Task: estimate the TASK result for O-vacancy defect near the interface of an amorphous HfO2 film on amorphous InGaZn4O7 (at a depth of 0.2 Å in amorphous HfO2 from interface 1, with 2 Hf and 1 Zn nearest neighbors) (remark: one site in one model; one charge is only metastable; includes a wider rearrangement of the stack; not converged with the cell's size; the same calculation in HSE06 missed its lab check).
Answer: +1/0 trap level above the valence band edge of amorphous InGaZn4O7 3.02 eV

Task: estimate the DFT-HSE06 result for O-vacancy defect near the interface of an amorphous Al2O3 film on amorphous InGaZn4O7 (at a depth of 1.4 Å in amorphous InGaZn4O7 from interface 2, with 2 In and 2 Zn nearest neighbors) (remark: one site in one model; a metastable level; the glass itself may hold the carrier; this method missed its lab check).
Answer: +1/0 trap level above the valence band edge of amorphous InGaZn4O7 1.99 eV, (+1/0) charge transition level below the CBM of amorphous InGaZn4O7 0.49 eV, +1/0 trap level above the valence band edge of amorphous Al2O3 2.13 eV and (+1/0) charge transition level below the CBM of amorphous Al2O3 3.31 eV